When a Ba$_\text{Zr}$ center in monoclinic ZrO$_{2}$ [P2$_{1}$/c] (most favourable atomic arrangement for each defect charge) is calculated with r²SCAN (remark: not checked against measurements), the P$_{min}$ (q = -2, E$_{F}$ at VBM), lowest principal value of the elastic dipole tensor P$_{ij}$ (P > 0 for expansion) is 12.8 eV, the middle of the three eigenvalues of the elastic dipole P, charge state q = -2, Fermi level pinned at the VBM, P > 0 for expansion is 25.3 eV and the most positive principal value of the elastic dipole tensor for charge state -2, Fermi level pinned at the VBM (positive for an expansive defect) is 34.6 eV.
When a Ga atom (neighbours O at 1.82, 1.85 and 1.88 Å; H at 1.62 Å; nearest metal Zn at 2.96 Å; 1.62 Å from the defect) at an O vacancy holding two H (charge +2; as one H on metal and a hydroxyl; the missing O was bonded to 2 In, 1 Ga and 1 Zn; nearest metals Zn at 2.0 Å, Ga at 2.1 Å, In at 2.6 Å, In at 2.7 Å and Ga at 3.3 Å) in low-density amorphous InGaZnO$_{4}$ (4.75 g/cm³) is calculated with LAK on r2SCAN geometries (remark: such values missed their lab check; a learned potential made the glass), the C_Q (e²qQ/h) of ⁷¹Ga is 14.7 MHz and the asymmetry η$_{Q}$ of the quadrupole coupling tensor is 0.60.
When interstitial Ir in β-Si3N4 [P63/m] (net spin 0 μB at charge +3 and 1 μB at charge +2) is calculated with HISS, the configuration coordinate displacement ΔQ for the +3/+2 transition is 1.86 amu^½ Å and the maximum ionic displacement between the +3 and +2 charge states is 0.29 Å.
We ran ωB97M-V//ωB97X-D3(BJ) on the gas-phase dissociative electron attachment e⁻ + ScCl2(NEtMe) → ScCl2 + NEtMe⁻ (remark: not checked against measurements) and found that its thermochemical threshold E$_{th}$(0 K) is 3.21 eV.
We ran vdW-DF2 on SiCl$_{4}$ on Ru(0001) precovered with 0.25 ML O in hcp sites, (2×2) cell (coverage 0.99 per nm², reacted: split into SiCl2 (on O and Ru) and 2 × Cl (on Ru), 2 Si-Cl bonds opened) (remark: not checked against measurements; other products may be lower) and found that its reaction energy for chemisorption from the gas, with reaction at the surface (negative = exothermic) is -1.57 eV.
When the reaction Co(Cp)* + O* → Co* + cyclo[CH(O)CHCHCHCH]* on Co(0001) is calculated with harmonic transition-state theory on r2SCAN+rVV10//rev-vdW-DF2 (remark: the same calculation in rev-vdW-DF2 missed its lab check on barriers; the saddle is only one stage's, and another may be higher; a lower path, on which other bonds change too, may exist; DFT didn't follow the whole path), the log10 of the forward rate constant in s⁻¹ at 200 °C, per site at unit coverages is -12.1, the log10 of the forward rate constant in s⁻¹ at 300 °C, per site at unit coverages is -8.0, the log10 of the forward rate constant in s⁻¹ at 400 °C, per site at unit coverages is -5.0 and the base-10 logarithm of the per-site reverse rate constant in s⁻¹ at 300 °C and unit coverages is 0.3.
When a Ta$_\text{Al}$ center in AlN (defect charge +2, conc. 1E20 cm-3, w/o free-carrier scattering, directional avg.) is calculated with PBEsol (partly with r2SCAN force constants) + T-matrix and Boltzmann transport (remark: the same calculation in r2SCAN missed its lab check on dopants that give free carriers), the LTC at 300 K with the defect modelled solely by its mass difference ΔM is 113 W m-1 K-1.
When surface decomposition of CH$_{3}$O* to CH$_{3}$* + O* on the Si termination of NiSi$_{2}$(111) is calculated with rev-vdW-DF2 (remark: not checked against measurements), the reaction energy with each species adsorbed separately is -0.17 eV.
We ran LAK + Boltzmann transport with a constant relaxation time on Heusler LiRhGa$_{2}$ (r2SCAN-optimized geometry) (remark: the same calculation in r2SCAN missed its lab check on Hall coefficients for a constant mean free path) and found that its ordinary low-field Hall coefficient R$_{H}$ at 295 K (negative for electrons) is 0.967 ×10⁻¹⁰ m³/C.
We ran rev-vdW-DF2 on *SiFI → *SiI + *F on the Ni/Si-terminated NiSi(111) facet (remark: not checked against measurements; the surface itself rearranges; an adsorbate has partly split) and found that its reaction energy with each species adsorbed separately is -0.74 eV.
When the gas-phase electron-impact dissociative ionization HfCl$_{3}$(NC$_{4}$H$_{8}$) + e⁻ → NC$_{4}$H$_{8}$⁺ (rearranged) + HfCl$_{3}$ + 2e⁻ (ligand: pyrrolidino) is calculated with r2SCAN-D4//ωB97X-D3(BJ) (remark: not checked against measurements), the thermochemical threshold E$_{th}$(0 K) is 9.38 eV.
We ran TASK on r2SCAN geometries on Hf-substituted In$_{2}$O$_{3}$ (Ia-3, 3.12% of In atoms replaced, dopant density 9.5×10²⁰ cm⁻³) (ordered array of neutral impurities, 6 nearest-neighbor O, pure host's r2SCAN lattice, local symmetry 2, spin-orbit coupling neglected) (remark: not checked against measurements; another form is close in energy, and other methods may prefer it) and found that its electron Fermi energy referenced to the conduction band edge is 1.083 eV.
We ran rev-vdW-DF2 on the dissociation of CH$_{3}$C(CH$_{2}$)CH$_{2}$* into CH$_{3}$C(CH)CH$_{2}$* and H* on N-terminated ε-TaN(10-11) (remark: this method missed its lab check) and found that its energy barrier for the surface reaction from the adsorbed initial state is 0.83 eV.
When the protonolysis channel of the gas-phase IrF$_{6}$ + HN(CH$_{3}$)$_{2}$ reaction leading to Ir(N(CH$_{3}$)$_{2}$)F$_{5}$ + HF is calculated with ωB97X-D3(BJ) (remark: spin-contaminated), the entropy of reaction at 298 K and 1 bar is -8.3 J/(mol K) and the ZPE correction to ΔH$_{rxn}$ is -13.4 kJ mol⁻¹.
We ran DD-r2SCAN on a Cl$_\text{Si}$ center in Si (total spin moment of 1 μB in the +2 charge state and 0 μB in the +1 charge state) (remark: the spin is unsure; may be a broken-symmetry spin state; such values missed their lab check) and found that its emission linewidth at 0 K for electron capture by the +2 charge state is 0.08 eV.
We ran HSE06 on a Si dangling bond (backed by three O) with added H near the interface of nitrided SiO2 on Si0.75Ge0.25(110) strained to Si (6.1 Å into the a-SiO$_{2}$ from interface 1) (remark: one site in one model) and found that its net spin magnetic moment in charge state 0 is 0.00 μB.
When the perovskite polymorph of PbTiO$_{3}$ ((001) epitaxial film at a biaxial misfit strain of -1%, P4mm phase, pseudocubic axes chosen so that a ≤ b) is calculated with PBEsol on r2SCAN+rVV10 geometries (remark: this method missed its lab check; functionals give different space groups), the a-axis high-frequency permittivity ε$_{∞}$ is 7.53, the ε^∞_bb is 7.53 and the optical-frequency dielectric constant for E ∥ c is 7.07.
We ran r2SCAN+rVV10 on a free-standing (01-12) film of 6 cation layers cut from α (corundum, R-3c) Al2O3 (indexed on a 4.8 × 4.8 × 13.0 Å cell, bare) (remark: not checked against measurements) and found that its mean cation–O bond length for 3-coordinate O at the surface is 1.84 Å, its average q$_{Bader}$ of surface O bound to 3 cations is -1.65 e, its mean cation–O bond length for 4-coordinate O at the surface is 1.93 Å and its average q$_{Bader}$ of surface O bound to 4 cations is -1.68 e.
When Cu on Hf's site in HfZrO4 [Pc] (net spin 4 μB at charge +1 and 3 μB at charge 0) is calculated with HISS (remark: one charge is never the lowest (negative U); the same atoms are lower as another defect; the spin is unsure; a real capture probably passes through an excited state; the host also self-traps holes; such barriers missed their lab check, and real ones can be far lower), the classical thermal barrier for hole capture from the 1D configuration-coordinate model, starting charge state 0 is 0.00 eV and the Marcus hole-capture barrier, q = 0 is 0.00 eV.
When a Cl atom (in Cl3MoO; bonded to Mo, and to Ru of the surface) of reacted MoOCl4 (split into Cl3MoO (on Al and Ru) and Cl (on Al and Ru)) on clean RuAl(110) (surface coverage 1.00 nm⁻²) is calculated with r2SCAN on r2SCAN+rVV10 geometries (remark: other products may be lower), the ground-state Bader charge of Cl is -0.48 e, the atoms-in-molecules (AIM) charge on Cl with the core vacancy present and its charge counted is -0.01 e and the adsorbate Bader electron gain in the core-hole state (overstates charge transfer) is 0.72.
We ran HISS on interstitial H near the interface of pseudomorphic Si0.75Ge0.25 on Si(001) (4.1 Å into the Si from interface 1, bonded to 2 Si at charge +1, bonded to 1 Si at charge -1, Fermi level at the VBM of Si0.75Ge0.25, against H2 molecules) (remark: one site in one model; its depth differs with its charge; not checked against measurements) and found that its E^f (q = +1) is 0.97 eV.
When 4 ML WSe$_{2}$ with layer sequence (AbA)(BcB)(AbA)(BaB) (stacking order: bottom → top, anions: uppercase) is calculated with HSE06 on r2SCAN+rVV10 geometries (remark: not checked against measurements), the fraction of the CBM state localized on layer 1 from the bottom is 10 %, the fraction of the CBM state localized on layer 2 from the bottom is 24 %, the fraction of the CBM state localized on layer 3 from the bottom is 43 % and the fraction of the CBM state localized on layer 4 from the bottom is 23 %.
When hexagonal Au$_{2}$InGa$_{2}$ [P6$_{3}$/mmc] (r2SCAN-optimized geometry) is calculated with r2SCAN + Boltzmann transport with a constant relaxation time (remark: this method missed its lab check on Hall coefficients for a constant mean free path), the ordinary R$_{H}$ at 295 K (H ∥ a, low-field limit, negative if electron-like) is 0.158 ×10⁻¹⁰ m³/C, the low-field ordinary Hall coefficient R$_{H}$ at 295 K for B ∥ c is 1.75 ×10⁻¹⁰ m³/C and the orientation-averaged normal Hall coefficient at 295 K (low field, negative for n-type conduction) is 0.690 ×10⁻¹⁰ m³/C.
We ran B2GP-PLYP-D3(BJ)//ωB97X-D3(BJ) on gaseous CuF2 (name: copper difluoride) (remark: not checked against measurements) and found that its EA_vert is 3.83 eV, its adiabatic electron affinity (EA_a) is 3.90 eV and its anion vertical electron detachment energy (VEDE) is 4.11 eV.